DFT results

According to B2GP-PLYP-D3(BJ)//ωB97X-D3(BJ), the gas-phase dissociative electron attachment e⁻ + ScHEt2 → ScEt2 + H⁻ (remark: not checked against measurements) has a thermochemical reaction threshold ΔE(0 K) of 2.68 eV.